Simulation summary

Task: estimate the LDA result for CaAg₂SiSe₂S₂ [C2, #5].
Answer: E_mix (ref. CaAg₂SiSe₄ and CaAg₂SiS₄, both I222) 5.862 meV/atom